Computed values

Compound, Symmetry, System, Theory, Remark, Result
scandium aluminate perovskite, -, "Y dopant on a Sc site, 1/8 substitution", PET-OMat-S (machine-learned potential), -, substitution energy -0.1 eV
Mn3Ir, P63/mmc, "(0001) surface, 4.0 Å film", DFT (PBE), doubtful, work function φ 5.0 eV
zinc blende SiGe, -, -, DFT (LDA), -, volume 21 A^3/atom
rhombohedral TaNbCN, "R3m, #160", "Zr dopant on a Nb site, 1/7 substitution", MACE-MPA-0 (machine-learned potential), -, substitution energy -1.4 eV
HfZrO4, Pc, "neutral O vacancy (site 4 of 4), 24-atom cell", DFT (PBEsol), -, average displacement of first-nearest-neighbor atoms away from the defect site -0.002 Å; largest atomic shift in the host crystal 0.073 Å
trigonal HfTi4S5Se5, "P3m1, #156", -, DFT (LDA), -, formation energy -1.3 eV per atom
NbW3S4Se4, Cm, -, PBE+D3(BJ), -, calculated density 7.984 g/cm³; nearest-neighbor distance averaged over all atoms 2.456 Å; a-axis lattice constant 25.30 Å; b-axis length 3.255 Å; length of lattice vector c 5.635 Å; lattice parameter β (conventional cell) 102.6 degrees
orthorhombic TaTi3Si2Ge2, "Pmmm, #47", "neutral Ti-on-Ta antisite, 32-site supercell", DFT (r2SCAN), -, density of states N(E) averaged over approximately EF ± 0.4 eV 0.541 states/eV per atom